Calculated properties

When a Mo-on-Sc substitution in cubic Sc2O3 (Ia-3) (on the 8a site with 6 O neighbours at a mean 2.12 Å) is calculated with r2SCAN with HSE06 band edges, the zero phonon line (electron capture at charge +2) is 3.01 eV, the relaxation energy (electron capture at charge +2) is 0.88 eV, the mean phonon energy (electron capture at charge +2) is 80 meV, the lower bound on the Huang Rhys factor (electron capture at charge +2) is 11.0, the classical barrier to nonradiative capture (electron capture at charge +2) is 1.28 eV and the emission width at 300 K (electron capture at charge +2) is 0.66 eV.
When a Se-on-O substitution in rutile TiO2 (P42/mnm) is calculated with r2SCAN with HSE06 band edges, the zero phonon line (electron capture at charge +5) is 1.82 eV, the relaxation energy (electron capture at charge +5) is 0.87 eV, the mean phonon energy (electron capture at charge +5) is 54 meV, the lower bound on the Huang Rhys factor (electron capture at charge +5) is 16.2, the classical barrier to nonradiative capture (electron capture at charge +5) is 0.26 eV and the emission width at 300 K (electron capture at charge +5) is 0.58 eV.